Simulation summary

Compound  Space group  Functional  Volume [Å³ per atom]
K3Fe4Cl12  P1  r2SCAN+U+rVV10  23.7
Ni2TiIrO6  R3  DFT (r2SCAN)  10.1